| crystal | case | method | remark | result |
|---|---|---|---|---|
| amorphous SiO2 slab with an areal density of 4.1 OH per nm² | etch step (*O)3SiF + HF(g) → (*O)2SiF2 + *OH (HF breaking the Si-O back bond), at a site where one Si atom starts bonded to F at 1.58, O at 1.60, O at 1.61, O at 1.63 Å, 1.45 nm² cell | transition-state theory on HSE06-D3(BJ)//r2SCAN+rVV10 | r2SCAN+rVV10 missed its lab check on barriers; one patch of a glass that a learned potential made; one site of one small amorphous model; the reference surface relaxed to a lower form; the surface is metastable, as it has a lower form | lg(k/s⁻¹) at 25 °C, reactant already adsorbed -10.4; lg(k/s⁻¹) at 250 °C, reactant already adsorbed -0.5; lg(k/s⁻¹) at 600 °C, reactant already adsorbed 4.8 |
| H-saturated Si(100)-2×1 (two H per dimer, one on each Si) | reaction Si-H* + Mg(EtCp)2 → Si-Mg(EtCp)* + EtCpH (ligand exchange on a hydrogen-ended surface), 1.18 nm² cell | transition-state theory on HSE06-D3(BJ)//r2SCAN+rVV10 with a ωB97M-V cluster correction | not checked against measurements | lg(k/s⁻¹) for passage over the barrier from the adsorbed state at 100 °C -7.9; lg(k/s⁻¹) for passage over the barrier from the adsorbed state at 200 °C -3.5; lg(k/s⁻¹) for passage over the barrier from the adsorbed state at 300 °C -0.7; lg(k/s⁻¹) for passage over the barrier from the adsorbed state at 400 °C 1.3 |
| Co(0001) clean surface | reaction Me* + H* → CH4 (ligand's removal by adsorbed hydrogen; following CH4 → Me* + H*), 0.84 nm² cell | transition-state theory on rev-vdW-DF2//r2SCAN+rVV10 | not checked against measurements; a higher saddle may lie on the way | base-10 logarithm of the barrier-crossing rate constant in s⁻¹ at 100 °C -0.7; base-10 logarithm of the barrier-crossing rate constant in s⁻¹ at 200 °C 2.4; base-10 logarithm of the barrier-crossing rate constant in s⁻¹ at 300 °C 4.5; base-10 logarithm of the barrier-crossing rate constant in s⁻¹ at 400 °C 5.9 |
| hydroxylated α-Al2O3(0001) slab carrying 15.3 bridging OH groups per square nanometre | reaction O-AlMeCl* + H2O2 → O-AlCl(OMe)* + H2O (oxidant's insertion; following O-H* + AlMe2Cl → O-AlMeCl* + CH4; the grafted Al is bonded to one O and two OH of the surface), 1.37 nm² cell | transition-state theory on rev-vdW-DF2//r2SCAN+rVV10 | not checked against measurements; a structure isn't fully relaxed | lg(k/s⁻¹) for passage over the barrier from the adsorbed state at 400 °C 9.8 |
| bare (001) face of beta-phase Mo2N | etch step *NH + HCl(g) → Cl (on 2 Mo) + *NH-H (HCl splitting its H-Cl bond; once the site has reacted with 1 HCl), 1.44 nm² cell | transition-state theory on r2SCAN+rVV10 | not checked against measurements; a barrierless path may exist; a higher saddle may lie on the way; a lower path may exist; r2SCAN+rVV10's magnetism here may be an artefact; the saddle covers only a later part of the step; the surface is metastable, as it has a lower form | log10 of the rate constant for crossing the barrier from the initial state, in s⁻¹, at 25 °C -9.9; log10 of the rate constant for crossing the barrier from the initial state, in s⁻¹, at 250 °C -0.1; log10 of the rate constant for crossing the barrier from the initial state, in s⁻¹, at 600 °C 5.1 |
| hydroxylated bixbyite Y2O3(111), with 3.1 bridging OH per nm² | reaction O-H* + SiH3(NiPr2) → O-SiH3* + HNiPr2 (first ligand exchange), 1.94 nm² cell | transition-state theory on ωB97M-V//r2SCAN+rVV10 | r2SCAN+rVV10 missed its lab check on barriers; a higher saddle may lie on the way; the products lie above the transition state | common logarithm of the rate constant in s⁻¹ for the adsorbed reactant to cross the barrier at 100 °C -1.6; common logarithm of the rate constant in s⁻¹ for the adsorbed reactant to cross the barrier at 200 °C 1.4; common logarithm of the rate constant in s⁻¹ for the adsorbed reactant to cross the barrier at 300 °C 3.3; common logarithm of the rate constant in s⁻¹ for the adsorbed reactant to cross the barrier at 400 °C 4.6 |
| β-phase Si3N4 (0001) surface functionalized with OH at 6.0 groups/nm² and NH at 6.0 groups/nm² | etch step (*N)Si(OH)3 + H2O(g) + H2O(g) → *NH + H2O(g) + Si(OH)4(g) (H2O breaking the last Si-N back bond, with a second H2O as the proton's relay; once the site has reacted with 2 H2O), 1.50 nm² cell | transition-state theory on r2SCAN+rVV10 | this method missed its lab check on barriers; a higher saddle may lie on the way; the reference surface relaxed to a lower form; the surface is metastable, as it has a lower form | log10 of the rate constant in s⁻¹ for passage from the adsorbed state through the TS at 25 °C -18.7; log10 of the rate constant in s⁻¹ for passage from the adsorbed state through the TS at 250 °C -6.3; log10 of the rate constant in s⁻¹ for passage from the adsorbed state through the TS at 600 °C 0.2 |
| Ni(111) with a terrace F coverage of 1.2 nm⁻² | etch step *Ni + *F → NiF(g) (the Ni is an adatom, and takes F from the terrace), 0.83 nm² cell | transition-state theory on RPBE//r2SCAN+rVV10 | not checked against measurements; a higher saddle may lie on the way; the products lie above the transition state | log10 of the first-order rate constant k (s⁻¹) for crossing the barrier at 25 °C 8.7; log10 of the first-order rate constant k (s⁻¹) for crossing the barrier at 250 °C 10.5; log10 of the first-order rate constant k (s⁻¹) for crossing the barrier at 600 °C 11.5 |